formula & symmetry & functional & remark & formation energy [eV/atom] \\
\hline
orthorhombic CuAuBa$_2$ & Amm2 & GGA-PBEsol & - & -0.34 \\
rhombohedral Zr$_2$MgC & R3m & r²SCAN-L & doubtful: it includes the strain energy of another functional's geometry & -0.53 \\
orthorhombic AlIrRuTa & Pmmm & GGA-PBEsol & - & -0.61 \\
tetragonal CuAgAl2Te4 & I-4 & SCAN & doubtful: it includes the strain energy of another functional's geometry & -0.38 \\